{"compound": "gallium antimonide-I", "system": "ε_biax = -0.75% in the (110) plane", "method": "GGA-PBE", "softest optical mode frequency at q = 0 (negative if unstable) [cm-1]": 211.5}